An Au substitutional on Hf (Au_Hf) in monoclinic HfO₂ (spin magnetic moments of 1 and 0 μB in charge states +2 and +1, respectively) was studied in HSE06 + one-dimensional multiphonon theory (remark: the host also self-traps holes; such values missed their lab check badly, and real capture can be far faster), where its σp (direct multiphonon, 300 K, q = +1) equals 2.1e-20 cm², its σp (direct multiphonon, 150 K, q = +1) equals 1.9e-22 cm², its σp (direct multiphonon, 450 K, q = +1) equals 1.9e-19 cm², its nonradiative hole capture coefficient at room temperature, direct multiphonon emission, for a centre initially in charge state +1 equals 1.4e-13 cm³/s and its Ea(σp) near 300 K, q = +1 before capture equals 0.16 eV. Within r2SCAN + one-dimensional multiphonon theory with HSE06 coupling, an Ag substitutional on Si (Ag_Si) in beta-Si₃N₄ (spin magnetic moments of 3 and 2 μB in charge states 0 and -1, respectively) (remark: from an extrapolated curve; other routes probably dominate; such values missed their lab check badly, and real capture can be far faster) is found to have a σp (direct multiphonon, 300 K, q = -1) of 3.2e-14 cm². A Mo substitutional on Si (Mo_Si) in 4H-SiC (space group P6₃mc) (at the k site of Si, total magnetic moment 1 μ_B for q = +1 and 2 μ_B for q = 0) was studied in DD-r2SCAN + one-dimensional multiphonon theory with HSE06 coupling (remark: from an extrapolated curve; other routes probably dominate; such values missed their lab check badly, and real capture can be far faster), where its σp (direct multiphonon, 300 K, q = 0) equals 1.4e-19 cm².